{"formula": "single adsorbed cobalt atom on a pseudomorphic cobalt double layer supported on Cu(100)", "xc": "transition-state theory on r²SCAN+rVV10 with PBEsol's prefactor", "remark": "not checked against measurements; the added element's arrangement is assumed; the prefactor is assumed, and may be tenfold off", "rate per path of exchange with a surface atom (25 °C) [s⁻¹]": 5e-10, "rate per path of exchange with a surface atom (100 °C) [s⁻¹]": 1.2e-05, "rate per path of exchange with a surface atom (250 °C) [s⁻¹]": 1.3, "rate per path of exchange with a surface atom (400 °C) [s⁻¹]": 760}